Computed values

- non-crystalline InGaZnO₄, Ga atom (bonded to 4 O; 3.67 Å from the defect) at an O vacancy holding one H (charge -1; as H on metal; the missing O was bonded to 1 In, 2 Ga and 1 Zn; nearest metals Zn at 1.9 Å, Ga at 1.9 Å, In at 2.5 Å, Ga at 2.9 Å and Ga at 3.1 Å): HSE06 on r2SCAN geometries (remark: such values missed their lab check; a learned potential made the glass; it may ionize in a larger cell; metals trap two of the electrons, and in HSE06 such forms are almost never as stable as charge +1; includes a lasting rearrangement of the glass) quadrupole coupling C_Q of ⁷¹Ga 16.6 MHz
- HfZrO₄ [Pc], vacancy–vacancy defect pair (Va_Zr–Va_O), on the O sublattice with 2 Hf and 1 Zr neighbours, average bond length 2.11 Å, total magnetization 0 μB for q = +2 and 1 μB for q = +1, in a metastable structure at q = +2: HISS (remark: a lower electronic state was found; one vibration describes it poorly; the host also self-traps holes; such barriers missed their lab check, and real ones can be far lower) classical capture barrier from the configuration-coordinate curves (hole capture at charge +1) 0.45 eV, Marcus capture barrier (hole capture at charge +1) 0.35 eV
- wurtzite GaN [P63mc], Ir on Ga's site, charge -1, spin 3/2, about C3v symmetry: DFT-HSE06 net spin on all the Ga atoms 0.19 electrons, net spin on all the Ir atoms 2.01 electrons, net spin on all the N atoms 0.80 electrons
- MoO₂Br₂/SiCl₄/H₂ thermal ALD of Mo₅Si₃ (dosed in that order) on Si-terminated Mo₅Si₃(110), doses: 10 Pa for 2 s then 100 Pa for 10 s then 100 Pa for 10 s, with 5 s purges: a mean-field microkinetic model on r2SCAN+rVV10//rev-vdW-DF2 (worse than guessing on published processes) (remark: this model missed its lab check; some by-products' volatility is assumed; saturation is unsure, as dense layers rebuild the surface; no growth of Mo5Si3, with solid SiO2 favoured; that may be false, as this functional puts deposition too far uphill) net Mo growth per cycle (100 °C) 0.00 atoms/nm², net Si growth per cycle (100 °C) 0.00 atoms/nm², net Mo growth per cycle (200 °C) 0.00 atoms/nm², net Si growth per cycle (200 °C) 0.00 atoms/nm², net Mo growth per cycle (300 °C) 0.00 atoms/nm², net Si growth per cycle (300 °C) 0.00 atoms/nm²
- Si(100)-(2×1), with one OH and one H on each dimer, and every OH on the same side of the row, O atom (in a molecule with no bond to the surface; bonded to H and C; donating an H bond to O) of intact adsorbed EtCOOH, coverage 0.85 per nm²: HSE06 ΔSCF on r2SCAN+rVV10 geometries (remark: not checked against measurements; the surface is metastable, as it has a lower form; at best metastable, as a reacted form is lower) core-level O 1s binding-energy shift (relative to O bonded to H and C in gaseous EtCOOH) -1.94 eV
- the reaction SiH3Cl* → SiH2Cl* + H* on Si-terminated CoSi2(111) precovered with 0.7 iPr-dad per nm², 1.49 nm² cell, iPr-dad: 1,4-diisopropyl-1,4-diazabutadiene: optB88-vdW//rev-vdW-DF2 (remark: the same calculation in rev-vdW-DF2 missed its lab check on clean surfaces' barriers; the saddle is mainly another motion than the bond's breaking; DFT didn't follow the whole path) activation barrier from the adsorbed reactant 0.42 eV, reverse activation barrier from the separately adsorbed products 1.32 eV, energy of the transition state relative to the gas-phase reactant -0.07 eV
- AlN, Pd replacing Al, charge +1, spin 1, about C3v symmetry, nucleus: Al with 4 N at 1.87 to 1.91 Å, 3.02 Å from the atom with the most spin, mean of 3 alike: r2SCAN on HSE06 geometries (remark: the isotropic part lacks core polarization) isotropic ²⁷Al hyperfine coupling a -5.02 MHz, axial ²⁷Al hyperfine coupling b (A∥ = a + 2b) 0.33 MHz
- interstitial H atom near the interface of Al₀.₅Ga₀.₅N strained in-plane to GaN(0001), 6.3 Å into Al₀.₅Ga₀.₅N off interface 1, where GaN presents its Ga face (0001) to Al₀.₅Ga₀.₅N, +1 configuration bonded to 1 Ga + 1 N, -1 configuration bonded to 1 Al + 2 Ga: TASK (remark: one site in one model; a metastable level in HSE06; the H stays a proton, with its electrons on the stack's own atoms; its depth differs with its charge; the same calculation in HSE06 missed its lab check) transition level above valence band of GaN (0/-1) 1.35 eV
- O vacancy with one H inside, in amorphous InScO (cation ratio In:Sc = 5:1): DFT-r2SCAN (remark: a learned potential made the glass; not checked against measurements; in r2SCAN it would probably ionise first at some sites) standard deviation over sites of the lowest single-hop barrier (charge +1, from H on metal to a hydroxyl) 0.36 eV
- layer of atomic N on the Si-terminated MnP-type RhSi(011) surface, axis setting b < a < c, N density 5.1 atoms nm⁻²: rev-vdW-DF2 (remark: this method missed its lab check on pure metals; metastable, as a structure with another adatom moved lies lower) mean adsorption energy per N atom (N taken from gaseous NH3 minus 3/2 H2, negative if exothermic) 1.50 eV
- cubic Zn₄SeS₃ [P4̄3m], Na replacing Zn, ordered structure, atoms exchanged with the bulk elements: r2SCAN with HSE06 band edges (remark: not checked against measurements) formation energy with Fermi level in mid gap 0.38 eV, most stable charge with Fermi level in mid gap -1 e
- pristine (001) facet of m-HfO₂, N atom (in C6H16NSi; bonded to 2 C and Si) of reacted SiH3(NiPr2) (split into C6H16NSi (on Hf and O) and H (on Hf)), θ = 0.95 nm⁻²: r2SCAN on r2SCAN+rVV10 geometries (remark: the surface is metastable, as it has a lower form; other products may be lower) Bader charge of N (ground state) -1.56 e, Bader charge of N (with the core hole, counting its charge) -1.34 e, adsorbate's gain of Bader electrons with the core hole (which overstates the charge transfer) 0.13